DFT results

revPBE run on CrB [Cmcm] finished: ΔEf = -0.51 eV per atom; vs measured: formation enthalpy = -75.4 kJ/mol, or -0.391 eV/atom (orthorhombic)
BLYP run on klockmannite copper(II) selenide finished: ΔEf = -0.18 eV per atom; vs measured: formation enthalpy = -39.5 kJ/mol (α, 298.15 K, direct synthesis calorimetry)